{"formula": "Sn(100) in contact with brookite-structured TiO2(110)", "xc": "r2SCAN+rVV10", "interfacial spacing d [angstrom]": 2.35}
{"formula": "Al(111) on CaF2(110) (fluorite structure)", "xc": "r2SCAN+rVV10", "interfacial spacing d [angstrom]": 2.31}
{"formula": "Ag(111) on YF3(010) (β-YF3 structure)", "xc": "r2SCAN+rVV10", "interfacial spacing d [angstrom]": 2.64}
{"formula": "Ag(111) on BaF2(110) (fluorite structure)", "xc": "r2SCAN+rVV10", "interfacial spacing d [angstrom]": 2.92}
{"formula": "Pd(111) in contact with KTaO3(110)", "xc": "r2SCAN+rVV10", "interfacial spacing d [angstrom]": 1.92}
{"formula": "Pt(001) in contact with baddeleyite-structured ZrO2(001)", "xc": "r2SCAN+rVV10", "interfacial spacing d [angstrom]": 1.51}
{"formula": "Co(0001) on CaF2(110) (fluorite structure)", "xc": "r2SCAN+rVV10", "interfacial spacing d [angstrom]": 2.38}
{"formula": "Ir(001) in contact with CuAlO2(01−12)", "xc": "r2SCAN+rVV10", "interfacial spacing d [angstrom]": 1.77}
{"formula": "Au(111) in contact with SrO-terminated SrTiO3(001)", "xc": "r2SCAN+rVV10", "interfacial spacing d [angstrom]": 2.75}
{"formula": "Nb(110) in contact with SrO(110)", "xc": "r2SCAN+rVV10", "interfacial spacing d [angstrom]": 2.30}
{"formula": "In(101) in contact with polar orthorhombic hafnia-structured HfO2(210)", "xc": "r2SCAN+rVV10", "interfacial spacing d [angstrom]": 2.10}
{"formula": "Pd(001) on ZnO(10−10) (wurtzite structure)", "xc": "r2SCAN+rVV10", "interfacial spacing d [angstrom]": 1.91}
{"formula": "Rh(111) on CaWO4(001) (scheelite structure)", "xc": "r2SCAN+rVV10", "interfacial spacing d [angstrom]": 1.97}
{"formula": "In(101) on Sr-ended SrHfO3(101) (orthorhombic perovskite structure)", "xc": "r2SCAN+rVV10", "interfacial spacing d [angstrom]": 2.76}
{"formula": "Nb(110) in contact with CaF2(111)", "xc": "r2SCAN+rVV10", "interfacial spacing d [angstrom]": 2.36}
{"formula": "Cr(110) in contact with Hf-terminated SrHfO3(101)", "xc": "r2SCAN+rVV10", "interfacial spacing d [angstrom]": 2.08}
{"formula": "TiAl(101) on Al2O3(01−12) (corundum structure)", "xc": "r2SCAN+rVV10", "interfacial spacing d [angstrom]": 1.82}
{"formula": "AgMg(110) in contact with polar orthorhombic hafnia-structured ZrO2(110)", "xc": "r2SCAN+rVV10", "interfacial spacing d [angstrom]": 2.19}
{"formula": "Au(001) in contact with KBr(001)", "xc": "r2SCAN+rVV10", "interfacial spacing d [angstrom]": 3.04}
{"formula": "Pd(111) on Sr-ended SrHfO3(010) (orthorhombic perovskite structure)", "xc": "r2SCAN+rVV10", "interfacial spacing d [angstrom]": 2.35}
{"formula": "Pd(001) on La2SiO5(−101) (X1 oxyorthosilicate structure)", "xc": "r2SCAN+rVV10", "interfacial spacing d [angstrom]": 1.70}
{"formula": "Ta(110) in contact with TiO2-terminated SrTiO3(001)", "xc": "r2SCAN+rVV10", "interfacial spacing d [angstrom]": 1.14}
{"formula": "Pt(001) on HfO2(210) (polar orthorhombic hafnia structure)", "xc": "r2SCAN+rVV10", "interfacial spacing d [angstrom]": 1.97}
{"formula": "Mo(110) in contact with Sr-terminated SrHfO3(010)", "xc": "r2SCAN+rVV10", "interfacial spacing d [angstrom]": 2.41}
{"formula": "Au(001) in contact with TeO2(100)", "xc": "r2SCAN+rVV10", "interfacial spacing d [angstrom]": 2.51}
{"formula": "In(101) in contact with YF3(001)", "xc": "r2SCAN+rVV10", "interfacial spacing d [angstrom]": 2.47}
{"formula": "Fe(110) in contact with rutile-structured GeO2(101)", "xc": "r2SCAN+rVV10", "interfacial spacing d [angstrom]": 1.39}
{"formula": "Ni(001) in contact with Hf-terminated SrHfO3(101)", "xc": "r2SCAN+rVV10", "interfacial spacing d [angstrom]": 2.02}
{"formula": "Pt(111) in contact with BeO(11−20)", "xc": "r2SCAN+rVV10", "interfacial spacing d [angstrom]": 2.27}
{"formula": "Al3Sc(111) in contact with CaF2(111)", "xc": "r2SCAN+rVV10", "interfacial spacing d [angstrom]": 2.15}
{"formula": "Ag(001) in contact with Hf-terminated SrHfO3(101)", "xc": "r2SCAN+rVV10", "interfacial spacing d [angstrom]": 2.29}
{"formula": "Pd(001) in contact with anatase-structured TiO2(101)", "xc": "r2SCAN+rVV10", "interfacial spacing d [angstrom]": 1.75}